HfO4Zr (Cmmm), substitutional Pt impurity at the Hf site (Pt(Hf))
functional: HSE06
q_max (stable charge states): 2 e
lowest thermodynamically stable charge state: -4 e

HfO4Si (I41/amd), H-La pair (H(i)–La(Hf)), charge +2, spin 1, about C1 symmetry, nucleus: O with 1 Si at 1.65 Å and 1 Hf at 2.09 Å, with the most spin
functional: HSE06
remark: the defect's images may have set the spin's place
principal component of A(¹⁷O) with the smallest absolute value: 15.9 MHz
oxygen-17 hyperfine interaction tensor eigenvalue with the middle absolute value: 16.4 MHz
oxygen-17 hyperfine interaction tensor eigenvalue farthest from zero: -120 MHz
A_iso^core(¹⁷O): 38.4 MHz

N-incorporated SiO2 on the polar surfaces of 4H-SiC, N atom (bonded to 3 Si at 1.78 to 1.80 Å; 2.8 Å from the defect's centre; 1.0 Å into the 4H-SiC from the interface at the C face (000-1) of 4H-SiC) at interstitial H (charge -1; 0.5 Å into the amorphous SiO2 from the interface at the C face (000-1) of 4H-SiC) in a stack
functional: r2SCAN ΔSCF on HSE06 geometries
remark: atoms' shifts narrowly missed their lab check; one small model of the interface; its carriers may lie in a trap of the stack's own; the H stays a proton, with its electrons on the stack's own atoms
N 1s core-level shift relative to the same atom in the defect-free structure: -0.62 eV

β-ZrF4 (-111) surface, ligand transfer F* + Al(C2H5)3 → C2H5* + AlF(C2H5)2, which hands C2H5 to a top Zr atom (originally bonded to 6 F), periodic surface cell, 1.80 nm² in area
functional: ωB97M-V//r2SCAN+rVV10
remark: not checked against measurements
adsorption energy of the reactant in the initial state, negative when bound: -1.01 eV
reaction energy ΔE = E(separated products) − E(separated reactants): 0.15 eV
E(adsorbed products) − E(separated reactants): -0.87 eV
desorption energy (E_des) of the gas-phase product: 1.02 eV

amorphous Ga-Zn oxide (Ga:Zn = 1:1), O atom (bonded to 2 Ga and 1 Zn; 3.09 Å from the defect) at interstitial H (charge -1; as H on metal; nearest metals Zn at 1.6 Å, Zn at 1.8 Å, Ga at 3.1 Å, Ga at 3.1 Å and Zn at 3.3 Å)
functional: r2SCAN
remark: not checked against measurements; a learned potential made the glass; usually not the lowest form at this charge; without the cell's charged background, about 0.2 eV higher per unit of positive charge; with the core hole its sign may differ
initial-state O 1s binding energy relative to the average for oxygen in the defect-free film: -0.10 eV
initial-state O 1s core-level shift (CLS) from the same atom's binding energy in the pristine structure: 0.01 eV

O_i in a-Ga-Zn-O (Ga:Zn = 2:1), peroxide site (stable at charge 0), O(1) coordinated by Ga 1.96 Å, Zn 2.02 Å, O(2) by Zn 1.98 Å, Ga 1.98 Å
functional: r2SCAN
remark: a learned potential made the glass; not checked against measurements, and a related check on crystals missed; the RPA puts such levels lower in energy; one site in one model; includes a lasting rearrangement of the glass
(0/-2) charge transition level below the CBM: 1.44 eV

the reaction CO* → C* + O* on Si-terminated NiSi2(111) precovered with 7.8 CO per nm², 1.15 nm² cell
functional: harmonic transition-state theory on rev-vdW-DF2
remark: this method missed its lab check on clean surfaces' barriers; the layer has a lower arrangement that the search missed; the surface itself rearranges; the layer is metastable
log10 of the reactive sticking coefficient at 300 °C, neglecting site blocking by the layer: -12.1

α-Al2O3(0001) fluorinated with 5.1 nm⁻² terminal F and 5.1 nm⁻² bridging F, recoil ejection of Al from the surface, one trajectory following a 24.94 eV push of Al directly away from the surface along its normal, 5 Al-O and 1 Al-F bonds holding it, 3.24 Å beneath the uppermost atom, 1.37 nm² cell at 0 K
functional: r2SCAN molecular dynamics
ΔE_pot(t = 78.66 fs): 15.83 eV
ΔE_pot(t = 87.36 fs): 16.67 eV